Simulation summary

[PBE0-D3(BJ)] gas-phase reaction GaH3(NMe3) → GaH3 + NMe3: length of the Ga-N bond to the dissociating ligand before dissociation = 2.137 Å, sum of Wiberg-Mayer bond orders to the leaving ligand = 0.43, relaxed force constant of the dissociating bond = 95 N/m, q_Bader(LG), reactant (LG = leaving group) = 0.11 e, De (frozen fragment geometries) = 132 kJ mol⁻¹